Calculated properties

- K$_{8}$Sb$_{2}$Se [No. 71]: diffusion Monte Carlo on cohesion (with LDA's fixed nodes, against r2SCAN) DMC correction to the cohesive energy 0.03 eV per atom
- ZrFe6Sn6 [P6/mmm]: r²SCAN G 67 GPa, Young's modulus E 168 GPa
- paramelaconite (Cu$_{4}$O$_{3}$): GGA-PBEsol magnetization M 0.00 μ_B/atom
- Ag$_{3}$Dy$_{2}$CsTe$_{5}$ [No. 63]: HSE (remark: 4f levels left out) calculated minimum direct energy gap 1.76 eV
- VGa$_{2}$O$_{4}$ [No. 91]: r2SCAN+U+rVV10 mass per unit volume 5.84 g/cm³, energy relative to the most stable decomposition products 29 meV atom⁻¹
- PtCoTi (001) [No. 129]: r²SCAN surface energy σ 1.80 J m-2
- spinel Cr$_{2}$ZnO$_{4}$: a test of r2SCAN's magnetic order (no splitting calculated) (remark: not an altermagnet) HSE06-calculated average altermagnetic (AM) splitting of opposite-spin bands 0.000 eV
- Mn$_{3}$K$_{2}$O$_{7}$ [No. 2]: r²SCAN G 36 GPa, Young's modulus E 95 GPa
- Sr4Sb2O [I4/mmm], (112) surface: r2SCAN+rVV10 (remark: perhaps lowered by a distortion) surface energy σ 0.49 J m-2
- Bi$_{2}$CuTi$_{4}$ [No. 140]: r²SCAN G 47 GPa, Young's modulus E 120 GPa
- Ca5Y3S8 [R-3m]: r2SCAN+rVV10 bulk modulus B$_{0}$ 77 GPa
- Ga$_{2}$SiTe [No. 122], light: 520, lifetime: 1, gap: G0W0, bands: semilocal: a photovoltaic cell's simulation (drift-diffusion, with G0W0's gap and AMSET on r2SCAN's bands) PCE under a 520 nm laser 34.4 %, open-circuit voltage under 520 nm laser illumination 1.03 V, short-circuit current per unit incident power under 520 nm laser illumination 401 mA/W, fill factor (FF) under a 520 nm laser 84 %